Calculated properties

Task: estimate the PBEsol+U+V (U and V by linear response) result for spinel manganese ferrite (Fd-3m) (element: Fe).
Answer: highest PBEsol+U+V on-site magnetic moment 3.99 μ_B